Compound	Space group	Case	Method	Remark	Result
amorphous ternary oxide containing gallium and zinc in a mole ratio of 5 to 1	-	O atom (bonded to 4 Ga; 3.60 Å from the defect) at two interstitial H from a split H2 (charge 0; as one H on metal and a hydroxyl; the metals nearest to either H are Ga at 1.6 Å, Ga at 2.4 Å, Ga at 2.5 Å, Zn at 2.8 Å and Ga at 3.0 Å)	HSE06 on r2SCAN geometries	such values missed their lab check; a learned potential made the glass	quadrupole coupling C_Q of ¹⁷O 3.52 MHz
Si3H8* → SiH3SiHSiH3* + H* on Ni/Si-terminated NiSi(111) with 1.3 iPr-amd per nm²	-	1.54 nm² cell, iPr-amd: N,N'-diisopropylacetamidinate	harmonic transition-state theory on optB88-vdW//rev-vdW-DF2	the same calculation in rev-vdW-DF2 missed its lab check on clean surfaces' barriers; a lower path, on which other bonds change too, may exist	log10 of the reaction probability per collision from the gas (300 °C, if the layer doesn't block it) -3.9
(CH3)2NNH2* dissociating to N(CH3)2* + NH2* on Rh(111) carrying 1.9 preadsorbed (EtCp) per square nanometre	-	1.57 nm² surface supercell	harmonic transition-state theory on rev-vdW-DF2	this method missed its lab check on clean surfaces' barriers; may be too fast, as any rise to the separated fragments isn't counted	log10 of the forward rate constant in s⁻¹ (200 °C) 10.7; log10 of the forward rate constant in s⁻¹ (300 °C) 11.1; log10 of the forward rate constant in s⁻¹ (400 °C) 11.5
hydroxylated m-HfO2(001) at a bridging OH coverage of 7.6 nm⁻²	-	Hf atom (in C11H24HfN3; bonded to 3 N and 5 C, and to O of the surface) of reacted HfCp(NMe2)3 (turned into C11H24HfN3 (with H from the slab, on Hf and O)), at a coverage of 0.95/nm²	r2SCAN+rVV10	other products may be lower	shortest bond length Hf-N 2.16 Å; longest bond length Hf-N 2.31 Å; shortest bond length Hf-C 2.61 Å; longest bond length Hf-C 2.68 Å; bond length Hf-O (to the surface) 2.09 Å; height above the adsorbate-free surface's top heavy atom 2.1 Å
gaseous BrF4	-	name: bromine tetrafluoride	binary-encounter-Bethe (BEB) theory on G0W0 levels//ωB97X-D3(BJ)	not checked against measurements	electron energy at the peak of the ionization cross section 110 eV
surface step MoOCl4* + Si* → MoOCl3* + SiCl* on the Si-terminated tetragonal MoSi2(112) surface carrying 16.9 preadsorbed Si per nm²	-	1.24 nm² surface supercell	RPBE//rev-vdW-DF2	the surface itself rearranges; the layer rearranges into a lower form than its reference; the layer has a lower arrangement that the search missed; the barrier may be too high, as the path starts above the reactants' lowest state; the barrier may be too low, as DFT didn't follow the whole path; DFT didn't follow the whole path	activation barrier from the separately adsorbed reactants 0.98 eV
Al	Fm-3m, #225	Ti-F complex (substitutional Ti and off-center substitutional F on two Al sites), cell with 108 lattice sites, actual separation 4.34 Å, nominal site separation 4.88 Å, 1 bridging host atom, F 3-fold coordinated to Al	RPBE on rescaled r2SCAN geometries	the same calculation in r2SCAN missed its lab check on indium's pairs in Cu and Ag; may include binding to the vacancy beside F; the interaction reaches far, so further shells and periodic images may matter; may not be converged with the k-mesh	binding energy (positive if they attract) 0.036 eV
H substituting for one Ir atom at a depth of 3.8 Å in Ir(100)	-	H displaced to one side of the vacant site, energy includes forming the vacancy	BEEF-vdW on rescaled rev-vdW-DF2 geometries	the same calculation in rev-vdW-DF2 missed its lab check on pure metals; the real surface reconstructs, unlike this one	substitution energy (H taken from gaseous ½ H2, Ir returned to solid Ir) 2.19 eV
oxygen interstitial (O_i) in the vicinity of the monolayer MoS2/a-HfO2 interface	-	0.1 Å into the monolayer MoS2 from interface 2, bonded to 3 Hf at charge +2, bonded to 3 Hf at charge -2	HISS	one site in one model; includes a wider rearrangement of the stack; the defect moves or rebonds away from this site; the same calculation in HSE06 missed its lab check	transition level above valence band of monolayer MoS2 (+2/0) 0.72 eV
monoclinic ZrO2	P21/c	Cl on O's site, on the O site with 3 Zr neighbours at a mean 2.09 Å, net spin 1 μB at charge 0 and 0 μB at charge -1	r²SCAN	one charge would lose its carrier to a band; such values missed their lab check	relaxation energy (charge 0, from the geometry of charge -1) 0.36 eV; Huang Rhys factor (charge 0, from the geometry of charge -1) 6.1; effective phonon energy (charge 0, along the 0/-1 configuration coordinate) 30 meV; relaxation energy (charge -1, from the geometry of charge 0) 0.30 eV; Huang Rhys factor (charge -1, from the geometry of charge 0) 4.4; effective phonon energy (charge -1, along the 0/-1 configuration coordinate) 22 meV
one zirconium atom on an unsupported, defect-free monolayer of InSe	-	-	HSE06+rVV10 on r2SCAN+rVV10 geometries	the same calculation in r2SCAN+rVV10 missed its lab check; a lower state that displaces an atom of the sheet isn't counted	binding energy (at its deepest site, against the free atom, positive if bound) 3.93 eV
amorphous multicomponent oxide with In, Ga and Zn cations in a mole ratio of 1:4:1	-	Ga atom (bonded to 4 O at 1.82 to 1.88 Å) (the highest in coupling of 3 such), quenched sample no. 3, free of defects	r²SCAN	such values missed their lab check; a learned potential made the glass	quadrupole coupling C_Q of ⁷¹Ga 20.9 MHz; field-gradient asymmetry η 0.69
amorphous ternary oxide containing gallium and zinc in a mole ratio of 1 to 5	-	Zn atom (neighbours O at 2.00 and 2.08 Å; H at 1.72 Å; nearest metal Zn at 2.65 Å; 1.62 Å from the defect) at an O vacancy holding one H (charge -1; as H on metal; the missing O was bonded to 4 Zn; nearest metals Zn at 1.6 Å, Zn at 1.8 Å, Zn at 1.8 Å, Zn at 2.5 Å and Zn at 3.4 Å)	HSE06 on r2SCAN geometries	such values missed their lab check; a learned potential made the glass; metals trap two of the electrons, and in HSE06 such forms are almost never as stable as charge +1	quadrupole coupling C_Q of ⁶⁷Zn -13.5 MHz; field-gradient asymmetry η 0.60
Al2Pt	Fm-3m, #225	Bi diffusion via vacancies, Al-site substitutional–vacancy pair, vacancy also on the Al site	PBEsol on r2SCAN geometries	not checked against measurements; activation energies built on it missed their lab check	migration barrier (in all three dimensions) 0.96 eV; top of the highest hop in which the guest moves (above the lowest guest-vacancy pair) 0.86 eV
corundum (Al2O3)	-	F_O-H_i complex, M_tot = 0 μ_B at q = +2, M_tot = 1 μ_B at q = +1, metastable state at q = +2	DD-r2SCAN	one charge is never the lowest (negative U); the pair isn't bound at some charges	mass-weighted displacement ΔQ between the charge states (+2/+1) 2.32 amu^½ Å; largest displacement of an atom between the charge states (+2/+1) 0.99 Å
GeH4 on GaN(0001), top Ga atoms three-quarters OH-terminated and one-quarter H2O-terminated	-	molecular adsorption, coverage 0.95 nm⁻²	RPBE-D3//r2SCAN+rVV10	not checked against measurements; the slab has an unscreened polarization field; the surface is metastable, as it has a lower form	adsorption energy (negative if bound) -0.20 eV
bare GaAs(110) + 1.5 Cl/nm²	-	recoil ejection of GaCl from the surface, 1.35 nm² cell, 0 K, initial velocity along the outward normal given to the whole GaCl unit, which is anchored by 3 Ga-As bonds and whose Ga sits 1.79 Å below the top atom	RPBE on r2SCAN geometries	not checked against measurements	frozen-atom removal energy (to take neutral GaCl far away with every atom frozen) 2.54 eV
4H-SiC	-	As-on-Si substitution neighboring a vanadium-on-Si substitution, Si(h) and Si(k) sites, total magnetization 0 μ_B (q = +2) and 1 μ_B (q = +1)	r²SCAN	the pair isn't bound at some charges; such energies were too low in their lab check	vertical emission energy if radiative (electron capture at charge +2) 1.82 eV; vertical photoionization energy (electron release from charge +1) 2.42 eV; vertical emission energy if radiative (hole capture at charge +1) 0.18 eV; vertical photoionization energy (hole release from charge +2) 0.79 eV
SiCl2(a) → SiCl(a) + Cl(a) on the Si-terminated (110) face of Mo5Si3	-	-	harmonic transition-state theory on rev-vdW-DF2	this method missed its lab check on barriers	log10 of the forward rate constant in s⁻¹ (200 °C) 4.4; log10 of the forward rate constant in s⁻¹ (300 °C) 5.8; log10 of the forward rate constant in s⁻¹ (400 °C) 6.8; log10 of the backward rate constant in s⁻¹ (300 °C, per site at unit coverages) 3.1; log10 of the reaction probability per collision from the gas (300 °C) 0.0
proton dissociation step [Au(HSO4)(H2O)3]^2+ <=> [Au(HSO4)(OH)(H2O)2]^+ + H^+ in water	-	ligand, in any protonation state: sulfate	LC-ωPBE-D3(BJ)/SMD//B3LYP-D4 with no outer waters and a literature proton hydration energy	the same calculation in ωB97M-V/SMD missed its lab check; the method's mean absolute error on like measurements is 4.1 log units	pKa at 25 °C -15.7
anatase TiO2	I41/amd	He migration by the interstitial mechanism, path: the lowest for long-range travel, charge 0	r²SCAN	not checked against measurements	lowest principal value of the saddle's elastic dipole less the ground state's orientation average (positive if it expands the crystal) -1.4 eV; middle principal value of the saddle's elastic dipole less the ground state's orientation average (positive if it expands the crystal) 2.2 eV; highest principal value of the saddle's elastic dipole less the ground state's orientation average (positive if it expands the crystal) 2.4 eV
amorphous ternary oxide containing indium and zinc in a mole ratio of 2 to 1	-	O atom (bonded to 3 In at 2.08 to 2.14 Å), quenched sample no. 7, free of defects	r²SCAN	such values missed their lab check; a learned potential made the glass	quadrupole coupling C_Q of ¹⁷O 4.83 MHz; field-gradient asymmetry η 0.58
a-SiO2 (4.1 OH/nm²)	-	band of the antisymmetric deformation of CH3 bonded to C (mixed with the scissor of CH2 bonded to C and N; 3 modes per cell) at the reacting site after the step (O)2Hf(NEtMe)2* + H2O → (O)2Hf(NEtMe)(OH)* + HNEtMe (earlier: Hf(NEtMe)4 binds at O-H and loses NEtMe as HNEtMe, then the grafted group loses NEtMe as HNEtMe to another O-H), 1.5 nm² supercell	r2SCAN+rVV10	one small patch, and a learned potential made the glass; the product may have lower forms	share of the named motion in the band 54 %
adsorbed CH3CH(CH3)NCCH3 → adsorbed CH3C(CH3)NCCH3 + adsorbed H on θ-CuAl2(101) with Al/Cu termination	-	-	optB88-vdW//rev-vdW-DF2	the same calculation in rev-vdW-DF2 missed its lab check	activation barrier from the adsorbed reactant 1.43 eV